Simulation summary

When a Hf_{Y} center in YIrBi [P31m] (1 in 9) is calculated with r²SCAN+SOC (remark: doubtful: it includes the strain energy of another functional's geometry), the substitutional energy is 0.6 eV.